Within r2SCAN on HSE06 geometries, the (La_Zr–V_O) defect complex in monoclinic zirconia (space group P2₁/c) (charge -2, spin 1/2, on the O site with 3 Zr at a mean 2.09 Å, about C1 symmetry, nucleus: Zr with 7 O at 2.06 to 2.26 Å, 3.55 Å from the atom with the most spin) (remark: hardly checked against measurements for such a metal; much of the isotropic part may be the PAW potential's error; the isotropic part is numerically unsure by about 3 MHz; the orbital term is left out, and may be large; the isotropic part lacks core polarization; in a test radical the isotropic part was over 25% off the all-electron value) is found to have a ⁹¹Zr isotropic hyperfine coupling constant of -5.97 MHz.